HgFeO3 (space group No. 11) by r²SCAN+U+rVV10 -> effective mass of electrons 0.47 mₑ
YHfCo2 (space group No. 123) by DFT (r2SCAN) -> R at λ = 450 nm 45 %, R at λ = 550 nm 46 %, R at λ = 633 nm 46 %, R at λ = 650 nm 46 %
Mn3PS8 (space group No. 166) by r²SCAN+rVV10 -> ΔE to next VB (same spin) 0.62 eV
Pd4Cu2Au3 (space group No. 12) by DFT (r2SCAN) -> interband contribution to ε_2 at 0.5 eV 47, interband contribution to ε_2 at 0.75 eV 47, interband contribution to ε_2 at 1 eV 36, interband contribution to ε_2 at 1.25 eV 28, interband contribution to ε_2 at 1.5 eV 23, interband contribution to ε_2 at 2 eV 16
TlMnFeS3 (space group P-1) by hybrid DFT (HSE06) -> calculated energy band gap 0.00 eV
Ba2MnHfTe5 (space group No. 36) by r²SCAN+rVV10 shifted to the HSE06 gap -> calculated energy difference ΔE (absorption onset minus band gap) 0.36 eV, E_onset (direct absorption, α = 10/μm) 2.10 eV, α_dir(589 nm) 10 per μm, limiting efficiency of a 0.5-micrometre-thick solar cell based on the direct absorption spectrum 19.6 %
Ti3MnNi2Ga3 (space group No. 189) by DFT (r2SCAN) -> cell volume per atom 13.7 A^3/atom
BaOsGa3 (space group No. 221) by DFT (r2SCAN) -> V_zz at the Ba nucleus 0.00 ×10²¹ V/m², V_zz at the Os nucleus 0.00 ×10²¹ V/m², V_zz at the Ga nucleus -22.7 ×10²¹ V/m², EFG asymmetry (Ga) 0.00, magnitude of C_Q(Ga) 94.0 MHz, highest zero-field quadrupole resonance frequency of the Ga nuclei 47.0 MHz
Y5NiGa2 (space group No. 55) by DFT (r2SCAN) -> V_zz at the Ni nucleus -3.99 ×10²¹ V/m², EFG asymmetry (Ni) 0.10, magnitude of C_Q(Ni) 15.6 MHz, highest zero-field quadrupole resonance frequency of the Ni nuclei 7.83 MHz, V_zz at the Ga nucleus 6.33 ×10²¹ V/m², EFG asymmetry (Ga) 0.05
CoPt3 (space group No. 47) by DFT (r2SCAN) -> ε′(633 nm) -16, ε_2 at 633 nm 28
Ba2AuAl7 (space group P-4m2) by DFT (r2SCAN) -> shortest Al–Al bond length 2.67 Å, shortest Au–Al bond length 2.67 Å, shortest Ba–Al bond length 3.47 Å
Ca2Cu4AsP3 (space group P-4m2) by DFT (r2SCAN) -> Cu 3d PDOS per atom integrated over occupied states 9.7, DOS-weighted average of E − E_F over occupied Cu 3d states -3.47 eV, As 4s PDOS per atom integrated over occupied states 1.8, DOS-weighted average of E − E_F over occupied As 4s states -11.37 eV, As 4p PDOS per atom integrated over occupied states 3.9, DOS-weighted average of E − E_F over occupied As 4p states -4.24 eV
CaFe3N3 (space group No. 11) by DFT (r2SCAN) -> shortest Fe–N bond length 1.88 Å, shortest Ca–N bond length 2.48 Å
ordered inverse spinel Mg2MnO4 by r²SCAN+U -> effective mass of electrons 5.10 mₑ
NiAuF6 (space group No. 148) by hybrid DFT (HSE06) -> calculated energy band gap 1.94 eV
TaRhPd (space group I4mm) by DFT (r2SCAN) -> Drude plasma energy ħΩ_p 4.02 eV, r.m.s. Fermi speed 4.15 ×10⁵ m/s, ρ_0λ product 14.3 ×10⁻¹⁶ Ω m², plasma frequency along the direction where it is lowest 3.43 eV, Drude plasma energy (maximum over directions) 4.29 eV, ρ × λ (best axis) 12.0 ×10⁻¹⁶ Ω m²
YMg3Pd (space group P21/m) by DFT (r2SCAN) -> partial DOS of Y 4d states at E_F per eV and Y atom 0.88, partial DOS of Pd 4d states at E_F per eV and Pd atom 0.098
C8H13F2N3O3S (space group No. 4) by r²SCAN+rVV10 -> shortest H–O bond length 0.98 Å, shortest H–N bond length 1.01 Å, shortest H–F bond length 1.03 Å, shortest C–H bond length 1.08 Å, shortest C–O bond length 1.23 Å, shortest C–N bond length 1.31 Å
ordered Hf0.5Zr0.5Rh (space group No. 38) by DFT (r2SCAN) -> ε′(633 nm) 1.3, ε_2 at 633 nm 25
Cs3PdBr5 (space group No. 127) by hybrid DFT (HSE06) -> calculated minimum direct band gap 2.94 eV, calculated SOC-corrected band gap 2.80 eV
Ag6Au2Zn (space group No. 12) by DFT (r2SCAN) -> calculated energy band gap 0.00 eV
CsAgPdF6 (space group No. 149) by r²SCAN shifted to the HSE06 gap -> E_onset (direct absorption, α = 1/μm) 3.01 eV, calculated energy difference ΔE (absorption onset minus band gap) 0.03 eV, E_onset (direct absorption, α = 10/μm) 3.04 eV, α_dir(589 nm) 0.00 per μm, limiting efficiency of a 0.5-micrometre-thick solar cell based on the direct absorption spectrum 2.8 %
PbCeAg2Cl8 (space group No. 10) by r²SCAN+rVV10 shifted to the HSE06 gap -> long-wavelength limit of the optical refractive index n_∞ 2.26, high-frequency dielectric constant ε_∞ 5.10, n at 589 nm 2.23, birefringence in the long-wavelength limit 0.198, birefringence Δn at 589 nm 1.325, E_onset (direct absorption, α = 1/μm) 1.31 eV
Yb2SnGe2 (space group P4/mbm) by DFT (r2SCAN) -> Yb 5d PDOS per atom integrated over occupied states 1.8, DOS-weighted average of E − E_F over occupied Yb 5d states -3.78 eV, Yb 4f PDOS per atom integrated over occupied states 13.7, DOS-weighted average of E − E_F over occupied Yb 4f states -0.33 eV, Sn 5s PDOS per atom integrated over occupied states 1.3, DOS-weighted average of E − E_F over occupied Sn 5s states -6.99 eV
In2Zr3OF12 (space group No. 166) by DFT (r2SCAN) -> ⟨q_Bader⟩(In) 0.98 e, ⟨q_Bader⟩(Zr) 2.87 e, ⟨q_Bader⟩(O) -1.27 e, ⟨q_Bader⟩(F) -0.77 e
Sc5In (space group No. 65) by DFT (r2SCAN) -> elastic stiffness constant C11 93.7 GPa, elastic stiffness constant C12 44.5 GPa, elastic stiffness constant C13 47.2 GPa, elastic stiffness constant C22 99.3 GPa, elastic stiffness constant C23 45.5 GPa, elastic stiffness constant C33 91.1 GPa
Ba5Nd8Mn4O21 (space group No. 87) by r²SCAN+U (remark: 4f levels left out; 4f moments left out) -> linear pressure coefficient of E_g -34.9 meV/GPa, calculated band-gap deformation potential dE_g/d ln V 4.00 eV, calculated dE_g^dir/d ln V 4.01 eV, d ln M/d ln V 0.05, bulk modulus B 114 GPa
Tl2CdBr3Cl (space group No. 71) by r²SCAN+rVV10 shifted to the HSE06 gap -> long-wavelength limit of the optical refractive index n_∞ 2.06, high-frequency dielectric constant ε_∞ 4.26, n at 589 nm 2.15, birefringence in the long-wavelength limit 0.108, birefringence Δn at 589 nm 0.133, V-number 17
Mg4VPt15 (space group No. 123) by DFT (r2SCAN) -> enthalpy of formation -0.62 eV/atom
La3CuGaSe7 (space group No. 173) by r²SCAN+rVV10 -> DOS-weighted average of E − E_F over occupied Ga 4s states -7.16 eV, Ga 4p PDOS per atom integrated over occupied states 1.8, Se 4p PDOS per atom integrated over occupied states 4.6, DOS-weighted average of E − E_F over occupied Se 4p states -2.05 eV
Zr2Mn3Si (space group P63/mmc) by DFT (r2SCAN) -> electronic density of states at the Fermi level N(E_F) 0.62 per eV per atom
FrCuAlF6 (space group No. 74) by DFT (r2SCAN) -> density of states effective mass for electrons 16 mₑ, N_C (300 K) 1.6e+21 per cm³, energy difference from the first conduction band to the next with the same spin 3.53 eV, density-of-states mass m_d* for holes 29 mₑ, VB effective density of states at 300 K 3.8e+21 per cm³, ΔE to next VB (same spin) 0.71 eV